First-principles data

formula; system; method; remark; result
amorphous In-Zn mixed oxide with a molar In-to-Zn ratio of 1:1; "O atom (bonded to 1 In and 2 Zn; 3.68 Å from the defect) at interstitial H (charge +1; as a hydroxyl; nearest metals Zn at 2.5 Å, Zn at 2.6 Å, Zn at 2.6 Å, In at 2.6 Å and In at 2.8 Å)"; r²SCAN; "such values missed their lab check; a learned potential made the glass; the sign means little, as η is near 1"; "quadrupole coupling C_Q of ¹⁷O 4.14 MHz; field-gradient asymmetry η 0.92"
am-In₂O₃; O atom (bonded to 4 In at 2.12 to 2.25 Å), sample 6, generated by quenching, no defect introduced; LAK on r²SCAN geometries; "such values missed their lab check; a learned potential made the glass"; quadrupole coupling C_Q of ¹⁷O -2.16 MHz